DFT results

Calculations on a supported Co_5 cluster on bare NiAl(110) (lowest-energy structure found, unreacted with the surface) with RPBE (remark: the same calculation in r2SCAN+rVV10 missed its lab check) yield a −E_form per atom of the adsorbed cluster, relative to isolated adatoms (positive = stable) of 0.43 eV, an energy cost of splitting off one atom as an isolated adatom of 0.64 eV, an E_f/atom, referenced to the bulk metal of 0.98 eV, a binding energy per atom relative to free atoms (positive = bound) of 3.38 eV and an energy required to break up into separate 3- and 2-atom clusters on the surface of 1.29 eV. With a collision-limit estimate on CCSD(T)//PBE0-D3(BJ), we obtain for the gas-phase reaction [BCl2(NH2)]2 → 2 BCl2(NH2) (remark: not checked against measurements) a log10 of the upper-bound first-order rate constant (s⁻¹) in the high-pressure limit at 200 °C of 12.5. Calculations on the attack of F⁻(aq) that cleaves the Ti–O linkage in Ti(OH)3–OSi(OH)3 (a molecular model of titanium silicate) (extra explicit waters: 3, etchant: 1 M, path: new group binds to the metal first) with ωB97M-V/C-PCM//B3LYP-D4 (remark: this method missed its lab check; includes the metal's uptake of water; the metal may hold too few waters; forms with a further bridge, which can be much lower, were left out) yield a relative Gibbs energy of the pre-reactive complex (25 °C, separated reactants as zero) of -13.4 kJ/mol, a free energy of the Ti–F bond-forming transition state TS1 relative to the isolated reactants at 25 °C of 0.3 kJ/mol, a free-energy difference at 25 °C (first intermediate, with the bond intact and a non-water entering group attached to the metal, minus separated reactants) of -38.7 kJ/mol, a ΔG(separated reactants → TS2) at 25 °C with 2 H transfers in TS2 of 5.6 kJ/mol, a free energy of intermediate 2, with the bond unbroken and a new non-aqua ligand on the metal centre, relative to the isolated reactants at 25 °C of -10.2 kJ/mol and a Gibbs free energy of TS3 (Ti-O bond cleavage) relative to the separated reactants at 25 °C of -4.1 kJ/mol. Calculations on Ta on Ga's site in ZnInGaO4 (R3m) (ordered model, charge +2, no free-carrier scattering, 1e20 defects/cm³, averaged over directions) with PBEsol (partly with r2SCAN force constants) + T-matrix and Boltzmann transport (remark: the same calculation in r2SCAN missed its lab check on dopants that give free carriers; the defect's scattering is probably a little low; the real, disordered material conducts heat much less well; probably a little high, from the phonon mesh) yield a drop in κ_lat at T = 300 K of 19 % and an additional thermal resistivity at 300 K of 10 m K/kW. Calculations on a surface Hf atom (bonded to 6 O and H, and to C of the adsorbate; 1.6 Å below the adsorbate-free surface's top heavy atom) beside intact adsorbed ZnEt2 on OH-terminated m-HfO2(-111) (terminal OH: 2.3 nm⁻², bridging OH: 2.3 nm⁻²) (adsorbed at an areal density of 0.76/nm²) with PBEsol ΔSCF on r2SCAN+rVV10 geometries (remark: its lab check passed, but had no case like this; its calibration, in a metal, may not carry over; less sure for a transition metal in a compound) yield a BE(Hf 4f7/2) relative to E_vac of the surface prior to adsorption (single-line experimental calibration) of 21.04 eV. Calculations on Ta_2 on α-cristobalite SiO2(101) with 4.9 F/nm² (unreacted with the surface) with HSE06+D3(BJ)//r2SCAN+rVV10 (remark: the same calculation in r2SCAN+rVV10 missed its lab check; an atom lies within the surface; rests on an intact structure that is metastable against reacting with the surface) yield an energy of the heaped or upright form less the flat-lying form of 1.29 eV. Calculations on the reaction O-H* + MoO2Cl2 → O-MoO2Cl* + HCl at a full inhibitor layer of butylphosphonic acid (bound by BuPO3H2 + OH* → PC4H10O3* + H2O; 3.4 per nm²) on amorphous TiO2 with 4.1 OH per nm² (1.46 nm² cell, gas at 10 Pa) with transition-state theory on HSE06-D3(BJ)//r2SCAN+rVV10 (remark: not checked against measurements; a higher saddle may lie on the way; an unconfirmed saddle; one patch of a glass that a learned potential made; with estimated vibrations) yield a log10[k(400 °C)/s⁻¹] for the adsorbed precursor state reacting of -7.8. Calculations on the reaction La* + F* + Ga(NMe2)3(g) → La(NMe2)* + GaF(NMe2)2(g) at a top La atom (originally bonded to 9 F) on LaF3(0001) (1.33 nm² supercell) with ωB97M-V//r2SCAN+rVV10 (remark: not checked against measurements) yield a reaction energy of the ligand uptake step of 1.05 eV. With optB88-vdW//rev-vdW-DF2, we obtain for the surface reaction Al(CH3)2Br_ads → Al(CH3)2_ads + Br_ads on single-crystal Mo(321) (remark: this method puts whole depositions too far uphill) a reaction energy E_rxn, non-interacting separate adsorbates of -0.67 eV. With transition-state theory on r2SCAN-D4//PBE0-D3(BJ), we obtain for the gas-phase reaction SiF3(NHtBu) → SiF3(NH2) + Me2C=CH2 (remark: not checked against measurements) a log10 k_uni (s⁻¹) in the high-pressure limit at 200 °C of -14.2, a log10 k_uni (s⁻¹) in the high-pressure limit at 300 °C of -9.3 and a log10 k_uni (s⁻¹) in the high-pressure limit at 400 °C of -5.9. With B2GP-PLYP-D3(BJ)//ωB97X-D3(BJ), we obtain for the gas-phase dissociative electron attachment e⁻ + SbH2(NMe2) → SbH(NMe2)⁻ + H (remark: not checked against measurements) a thermochemical threshold at 0 K of 1.49 eV. With PBEsol, we obtain for antipolar orthorhombic (Pbca) Hf0.5Zr0.5O2 with Gd on 6.25% of the cation sites, Ge on 3.12% of the cation sites and compensating vacancies on 1.56% of the O sites (stress-free, one quasi-random Zr15Hf14Gd2GeO63 cell) (remark: not checked against measurements) an energy relative to the polar o-phase (Pca2_1) of -8.1 meV per formula unit. With B2GP-PLYP-D3(BJ)//ωB97X-D3(BJ), we obtain for gaseous RhCl3 (name: rhodium trichloride) (remark: not checked against measurements; a ground state's spin is unsure; spin-contaminated) an electron affinity (vertical) of 2.84 eV. With ωB97M-V/SMD//B3LYP-D4, we obtain for the second intermediate in the aqueous cleavage of the Si-N bond of Si(OH)3-N(SiH3)2 (a cluster model of silicon nitride) by HF with acetic acid (3 further explicit waters, etchant at 1 mol/L, its parts already together, associative path; at this point: adduct) a Si-N WBO (bond to leaving group) of 0.42, an IAO charge on the central Si atom of 1.88 e, an IAO partial charge of the leaving nitrogen atom of -1.10 e and a Wiberg index of the Si–F bond just formed of 0.48. With r2SCAN ΔSCF on r2SCAN+rVV10 geometries, we obtain for a Cl atom (bonded to Si; accepting 2 H bonds from O; one of 2 alike) of intact adsorbed Si2Cl6 on hydroxylated α-Al2O3 (0001) facet with bridge-bonded OH at a surface concentration of 15.3/nm² (adsorbed at an areal density of 0.73/nm²) (remark: not checked against measurements; partly dissociated, with a bond stretched by over 18%; a bond of the surface opens) a ΔBE(Cl 2p3/2) vs. Cl bonded to Si in Si2Cl6(g) of -4.27 eV, an initial-state contribution to the Cl 2p3/2 core-level shift relative to Cl bonded to Si in gas-phase Si2Cl6 of -3.01 eV and a final-state term of ΔBE(Cl 2p3/2) vs. gas-phase Si2Cl6 (reference Cl bonded to Si) of -1.26 eV. With rev-vdW-DF2, we obtain for a layer of adsorbed CH3C on silicon-terminated TiSi2 (111) with the C54 structure (Strukturbericht) (supercell area of 1.36 nm²) a work function at a coverage of 8.8 per nm² of 3.77 eV and a mean atoms-in-molecules (Bader) net charge per adsorbate at 8.8 per square nanometre of -1.77 e. With RPBE//r2SCAN+rVV10, we obtain for the removal of one surface atom as SiCl2(g) on H-terminated Si(111) (one H per top Si atom) with 2.6 H per nm² replaced by Cl (1.15 nm² supercell) (remark: not checked against measurements; an upper bound) an E_removal (easiest site found, any ligands from the surface) of 5.40 eV. Calculations on the first intermediate along the Si–N bond-breaking pathway for Si(NHSiH3)2(OH)-NHSiH3 (SiN_x cluster model) + HF in water (3 further explicit waters, etchant at 1 mol/L, associative path; at this point: adduct) with B3LYP-D4/C-PCM yield a length of the Si–N bond to the leaving group of 1.732 angstrom, a Si–F bond distance (new bond) of 1.722 angstrom and an angle between the newly bound group and the leaving group at the reaction center of 91 degrees. With ωB97M(2)//PBE0-D3(BJ), we obtain for the gas-phase reaction GaMe2(OMe) → GaHMe2 + HCHO (remark: not checked against measurements) a 298 K reaction enthalpy of 156.1 kJ/mol. Calculations on the electron-attachment-induced cleavage of vapor-phase SiF3(NCO) into neutral SiF2(NCO) and the atomic fluorine anion with B2GP-PLYP-D3(BJ)//ωB97X-D3(BJ) (remark: not checked against measurements) yield a thermochemical threshold at 0 K of 3.59 eV. With PBEsol, we obtain for the Σ7 (321)[-111] symmetric tilt grain boundary in CsCl-type RhAl (remark: not checked against measurements) a work of separation (W_sep) of 3.40 J/m². Calculations on CH2 adsorbed on bare Ru(0001) (coverage 0.99 per nm², intact) with vdW-DF2 yield a shortest adsorbate–surface C–Ru distance of 2.12 angstrom. With PBEsol on HSE06 geometries, we obtain for the complex formed by an interstitial H atom and a vacant N site in sinoite (disilicon dinitride oxide) (charge -1, spin 1/2, about C1 symmetry, nucleus: N with 3 Si at 1.71 to 1.78 Å, 3.21 Å from the atom with the most spin) (remark: this charge is never the stable one) a ¹⁴N Fermi contact hyperfine constant of 30.1 MHz, a ¹⁴N dipolar HFCC A_dip (A∥ = A_iso + 2A_dip) of 2.13 MHz, a quadrupolar coupling constant C_Q for nitrogen-14 of -2.05 MHz and a N↑ − N↓ in the atom's Voronoi cell of 0.056 electrons. With rev-vdW-DF2//r2SCAN+rVV10, we obtain for the reaction [C4H9S]* + Hf(NMe2)4 → NMe2* + [C4H9S]Hf(NMe2)3* (Hf(NMe2)4 = tetrakis(dimethylamido)hafnium) at a full inhibitor layer of diethyl sulfide (bound by Et2S → C4H9S* + ½ H2; 2.7 per nm²), less one molecule per cell, on bare Cu(111) (1.48 nm² cell) (remark: not checked against measurements) a transition-state energy relative to the separated reactants of 0.89 eV, an energy barrier with respect to the adsorbed state of 1.74 eV and an energy of the adsorbed products relative to the separated reactants of 0.49 eV. With HSE06, we obtain for a vacant In site in indium phosphide (ground-state configuration in each charge state) a relaxation volume in charge state -2 with the Fermi level at the valence band maximum of -15.1 Å³, a ΔV_rel (q = -2, E_F = E_C) of -43.5 Å³, a dΔE_f/dε for (001) in-plane biaxial strain (positive in tension), q = -2, ε_F = 0 at the VBM of 61 meV/%, a strain derivative of the defect formation energy for uniaxial stress along [110] (tensile strain positive), charge state -2, E_F at the VBM, minimum over defect orientations of 18 meV/% and an upper limit over orientations of the formation energy vs. tensile strain slope, uniaxial stress along [110], charge -2, Fermi energy at the valence band edge of 42 meV/%. With PBEsol, we obtain for hexagonal Li2Pt intermetallic (P6/mmm, no. 191) (geometry optimized at the r²SCAN level) (remark: the lattice has imaginary phonons at 295 K in one or more functionals) an areal ballistic conductance for transport normal to the (0001) plane of 0.873 ×10¹⁵ S/m², an areal ballistic conductance for transport normal to the (10-10) plane of 0.330 ×10¹⁵ S/m², an areal ballistic conductance for transport normal to the (11-20) plane of 0.322 ×10¹⁵ S/m² and an areal ballistic conductance for transport normal to the (10-11) plane of 0.727 ×10¹⁵ S/m². With r2SCAN on r2SCAN+rVV10 geometries, we obtain for intact adsorbed EtOH on (0001)-oriented wurtzite-phase ZnO, surface-hydroxylated to 5.6 bridging OH groups/nm² (adsorbed at an areal density of 0.92/nm²) (remark: the slab has an unscreened polarization field; at best metastable, as a reacted form is lower; a bond of the surface opens) a ΔE_vac (adsorbate-covered minus adsorbate-free surface) of 0.88 eV. With ωB97M(2)//PBE0-D3(BJ), we obtain for the gas-phase reaction MoBr4 + SiH4 → MoHBr3 + SiH3Br (remark: not checked against measurements; oxidative addition wasn't searched) a ΔH‡ (298 K), one step, relative to separated reactants of 97.0 kJ/mol. With ωB97M(2)//PBE0-D3(BJ), we obtain for the gas-phase reaction SiH3(NSi2H6) + NH3 → SiH3(NH2) + disilazane (NSi2H6: disilylamido) (remark: not checked against measurements; the barrier from the reactants' complex may be much higher) a ΔH‡ (298 K), one step, relative to separated reactants of 122.4 kJ/mol. With r2SCAN+rVV10//rev-vdW-DF2, we obtain for the reaction cyclo[CH2CH2CH2CHCH]* → cyclo[CH2CH2CHCHCH]* + H* on Si-terminated NiSi2(111) (remark: not checked against measurements) a reaction energy E_rxn, non-interacting separate adsorbates of 0.15 eV. Calculations on the Ru–Sb pair (neutral atoms, isolated) (lowest-lying state found, measured from the free-atom dissociation limit) with scalar-relativistic LDA (remark: not checked against measurements) yield a two-body interaction energy at 0.35 Å separation of 8634.2 eV, a two-body interaction energy at 0.4 Å separation of 5937.5 eV, a two-body interaction energy at 0.45 Å separation of 4274.2 eV, a two-body interaction energy at 0.5 Å separation of 3177.3 eV, a two-body interaction energy at 0.6 Å separation of 1814.2 eV and a two-body interaction energy at 0.7 Å separation of 1037.9 eV. With r2SCAN, we obtain for orthorhombic antipolar ZrO2 (space group No. 61, Pbca) containing aluminum on 9.38% and vanadium on 9.38% of its cation sites (zero stress, one Zr26Al3V3O64 special quasirandom structure (SQS)) (remark: not checked against measurements; the polar phase is strongly distorted) an energy relative to the polar o-phase (Pca2_1) of 50.9 meV per formula unit.